First-principles data

| Formula | Space group | Theory | Product of shear modulus and interatomic spacing divided by the surface energy in the random phase approximation |
|---|---|---|---|
| orthorhombic Rh<sub>2</sub>YLa | Amm2 | derived from our DFT code (r2SCAN), and from the RPA on the lowest face (on RPBE's orbitals, with r2SCAN's relaxation) | 6.2 |
| HfZn | Pm-3m | derived from our DFT code (r2SCAN), and from the RPA on the lowest face (on RPBE's orbitals, with r2SCAN's relaxation) | 6.9 |
| ZrTc | Pm-3m | derived from our DFT code (r2SCAN), and from the RPA on the lowest face (on RPBE's orbitals, with r2SCAN's relaxation) | 7.0 |
| L21 ZnNi<sub>2</sub>Ge | - | derived from VASP (r2SCAN), and from the RPA on the lowest face (on RPBE's orbitals, with r2SCAN's relaxation) | 7.5 |
| cubic OsHf | Pm-3m | derived from our DFT code (r2SCAN), and from the RPA on the lowest face (on RPBE's orbitals, with r2SCAN's relaxation) | 10.6 |
| Sc2NiAl4Ge2 | I4/mmm | derived from VASP (r2SCAN), and from the RPA on the lowest face (on RPBE's orbitals, with r2SCAN's relaxation) | 13.2 |
| tetragonal CuNiTi | I4mm | derived from our DFT code (r2SCAN), and from the RPA on the lowest face (on RPBE's orbitals, with r2SCAN's relaxation) | 7.2 |